HfO₈PbTi₂ (C2/c)
functional: r²SCAN+rVV10
average volume per atom: 11.2 A^3/atom

Mo₂Tc₂Ti₃ (R-3m), (01-15) surface
functional: r²SCAN
surface energy σ: 2.94 J/m2

Sc2GaAlTe6 (Pmn21), Zn on Ga's site
functional: the study of a defect (r²SCAN, against HSE06's band edges)
defect formation enthalpy at mid-gap E_F under the growth conditions most favourable to the defect: -0.04 eV

Bi₂Sr₄Te (I-42d), neutral tellurium vacancy defect, Te-rich
functional: r²SCAN+rVV10
energy of formation: 4.56 eV

BaMn₂P₂ (I4/mmm)
functional: r²SCAN
formation energy per atom: -1.05 eV/atom

Al₂HgO₄ (Fd-3m)
functional: HSEsol
average volume per atom: 10.5 A^3/atom

Hf₂LuN₂ (R-3m), (01-15) surface
functional: r²SCAN
vacuum work function: 3.42 eV

GaInSe₃ (P3m1)
functional: r²SCAN+rVV10
density: 5.53 g/cm³
cohesive energy (E_coh): 3.43 eV/atom

Ag2Ir3Te9 (Cmcm)
functional: r²SCAN
average volume per atom: 25.9 A^3/atom

Ge₃MgO₉Ti (P-1)
functional: r²SCAN
density: 5.28 g/cm³
E_hull (compound itself excluded from the hull): 39 meV atom⁻¹
cohesive energy (E_coh): 5.41 eV/atom

In15GaN16 (P-42m)
functional: r²SCAN+rVV10
density: 6.88 g/cm³
E_hull (compound itself excluded from the hull): 21 meV atom⁻¹
cohesive energy (E_coh): 3.88 eV/atom

Cu₄O₃ (I4₁/amd)
functional: r²SCAN+U+rVV10
density: 6.10 g/cm³
E_hull (compound itself excluded from the hull): 8 meV atom⁻¹
lab value: density 6.04 g/cm³ (paramelaconite, tetragonal)